First-principles data

alpha-cristobalite silica(100) slab [P43212, No. 96], 5.1-Å-thick slab by Vashishta (force field) -> surface energy γ 0.44 J m-2 [measured: SiO2 (amorphous): mean surface energy = 0.259 J/m² (296 K, surface enthalpy, dried precipitated silica gel, heat of solution calorimetry)]